Calculated properties

22.7Al2O3-44.2SnO2-33.1ZnO glass (mol%) was studied in r2SCAN meta-GGA (remark: a learned potential made the glass), where its static dielectric constant equals 11.751.
amorphous Si81H19 at 2.066 g/cm³ was studied in r2SCAN meta-GGA (remark: a learned potential made the glass), where its static dielectric constant equals 12.504.
Within r2SCAN meta-GGA, 88.9SnO2-11.1In2O3 glass (mol%) (remark: a learned potential made the glass) is found to have a static dielectric constant of 14.348.
Within r2SCAN meta-GGA, Zr0.55Al0.45O1.521N0.169 glass (remark: a learned potential made the glass) is found to have a static dielectric constant of 18.849.
Si39Te61 glass was studied in r2SCAN meta-GGA (remark: a learned potential made the glass), where its static dielectric constant equals 11.312.
Within r2SCAN meta-GGA, Y0.7La0.3O0.814N0.458 glass (remark: a learned potential made the glass) is found to have a static dielectric constant of 24.770.
Within r2SCAN meta-GGA, Ge38Sb28Te34 glass (remark: a learned potential made the glass) is found to have a static dielectric constant of 33.355.
Within r2SCAN meta-GGA, 90Al2O3-10Sc2O3 glass (mol%) (remark: a learned potential made the glass) is found to have a static dielectric constant of 9.500.
75.8SiO2-24.2B2O3 glass (mol%) was studied in r2SCAN meta-GGA (remark: a learned potential made the glass), where its static dielectric constant equals 3.746.
Within r2SCAN meta-GGA, Si0.94B0.06O0.251N1.146 glass (remark: a learned potential made the glass) is found to have a static dielectric constant of 7.640.
Within r2SCAN meta-GGA, amorphous La71Ti15Y14 oxide (remark: a learned potential made the glass) is found to have a static dielectric constant of 23.246.
44.9Ta2O5-24.6HfO2-15.9GeO2-14.5SiO2 glass (mol%) was studied in r2SCAN meta-GGA (remark: a learned potential made the glass), where its static dielectric constant equals 13.506.
Within r2SCAN meta-GGA, 84SiO2-16SrO glass (mol%) (remark: a learned potential made the glass) is found to have a static dielectric constant of 5.723.
Ge43Se38Te19 glass was studied in r2SCAN meta-GGA (remark: a learned potential made the glass), where its static dielectric constant equals 17.387.
Si0.58Mg0.34Ca0.08O1.072N0.339 glass was studied in r2SCAN meta-GGA (remark: a learned potential made the glass), where its static dielectric constant equals 7.716.
Within r2SCAN meta-GGA, amorphous Si46N37H17 at 2.351 g/cm³ (remark: a learned potential made the glass) is found to have a static dielectric constant of 9.337.